crystal, symmetry, case, method, remark, result
TaGeNi12Ga2, I4/mmm, -1.5% biaxial strain in the (001) plane, r²SCAN, -, strain perpendicular to the (001) plane 1.994 %
Sc6RuSe2, P-62m, at 12 GPa, HSE06, -, "near-Fermi-level density of states (DOS, window half-width ≈ 0.2 eV) 0.549 states/eV per atom"
CaSnSeO6, #149, -, HSE06, -, average volume per atom 12.6 Å3/atom
Ga2SSeTe, #8, -, vdW-DF2, -, formation energy -0.52 eV per atom
Mg2Cd3SeTe4, #8, -, PET-MAD-S 1.6 (machine-learned potential), -, B0 39 GPa
Cu2AsCl, #156, -, SevenNet-l3i5 (machine-learned potential), doubtful: it relaxed to a cell whose proportions differ from the given one's by over 8%, average volume per atom 18.0 Å3/atom
CrRhPtPd, P4mm, -, HSE06, -, calculated band gap 0.00 eV
TiPtAl2, #11, -, HSE06, -, "near-Fermi-level density of states (DOS, window half-width ≈ 0.2 eV) 0.338 states/eV per atom"